Ba$_{3}$MnNbO$_{7}$ in #41 / PBE+U / largest on-site spin moment 3.930 μB
rutile MoO$_{2}$ / r2SCAN meta-GGA / largest on-site spin moment 1.865 μB